Computed values

cubic scandium oxide, Na-on-Sc substitution, on the 8a site with 6 O neighbours at a mean 2.12 Å by DD-RSH-CAM -> shortest Na–O separation, defect charge -2 2.32 Å, distance of the Na atom from the lattice site, charge -2 0.00 Å